Calculated properties

MnO (I-4m2, #119) by r2SCAN+U -> density 4.46 g/cm³, energy above competing phases -100 meV/atom [lab value: MnO (Fm-3m): density = 5.39 g/cm³ (single crystal, 298 K)]
Ca2YI6 (P2/m) by r2SCAN+rVV10 -> density 4.37 g/cm³, cohesive energy 3.64 eV/atom
LiEuInS₃ (Cmcm, #63) by r2SCAN+rVV10 -> density 4.74 g/cm³, energy above competing phases 163 meV/atom, cohesive energy 4.07 eV/atom, states at Fermi level 0.11 per eV per atom
KCaCl₃ (R3c, #161) by r2SCAN meta-GGA -> density 2.08 g/cm³, energy above competing phases 14 meV/atom, cohesive energy 3.92 eV/atom [lab value: KCaCl3 (chlorocalcite, Pnma): density = 2.155 g/cm³ (X-ray cell)]
NaTl₂In (Fm-3m, #225) by r2SCAN meta-GGA -> density 8.41 g/cm³, cohesive energy 2.03 eV/atom, states at Fermi level 0.38 per eV per atom
Na₂Ru₃Rh₃B₄ (P6/mmm, #191) by r2SCAN meta-GGA -> density 7.52 g/cm³, energy above competing phases 121 meV/atom, cohesive energy 5.36 eV/atom, states at Fermi level 0.36 per eV per atom
K₂SnTe₅ (I4/mcm, #140) by r2SCAN+rVV10 -> density 5.03 g/cm³, energy above competing phases -20 meV/atom, cohesive energy 2.88 eV/atom [lab value: density = 5.08 g/cm³ (tetragonal, direct density measurement)]
Ba₂NiGe₃ (P6/mmm, #191) by r2SCAN meta-GGA -> density 5.82 g/cm³, energy above competing phases 32 meV/atom, cohesive energy 3.98 eV/atom, states at Fermi level 0.47 per eV per atom
Tl₄SnSe₂S₂ (P-1, #2) by r2SCAN+rVV10 -> density 7.11 g/cm³, energy above competing phases 10 meV/atom, cohesive energy 3.20 eV/atom
KMnPO4·H2O (Pmn21) by r2SCAN+U+rVV10 -> density 3.05 g/cm³, energy above competing phases -31 meV/atom
Ga₃IrSe₃ (Pmn2₁, #31) by r2SCAN+rVV10 -> density 7.41 g/cm³, energy above competing phases 50 meV/atom, cohesive energy 4.11 eV/atom
Sr8(O2)9 (P-1) by r2SCAN meta-GGA -> density 4.37 g/cm³, cohesive energy 4.41 eV/atom